We ran r2SCAN on the (1 0 0) surface of tetragonal strontium iron molybdate (space group #87) (slab thickness = 8.3 Å) (remark: doubtful) and found that its density of states within about 0.2 eV of the Fermi level is 0.133 states/eV per atom, its spin polarisation near the Fermi level is -100 % and its largest spin moment on one atom is 3.640 μB. We ran r2SCAN+SOC on the (1 1 0) surface of PdPtHfMg (space group #216) (slab thickness = 6.8 Å) and found that its theoretical band gap is 0.0 eV. When Zn$_7$S$_4$Se$_3$ (space group #146) is calculated with r2SCAN, the theoretical widest gap near the Fermi level is 2.307 eV and the theoretical gap between filled and empty levels is 2.307 eV. When a substitutional lanthanum impurity at the yttrium site ($\mathrm{La_{Y}}$) (site 2 of 2) in YHBrI (space group #187) (substituted fraction x = 1/8) is calculated with r2SCAN+D3(BJ), the substitution energy is -0.2 eV.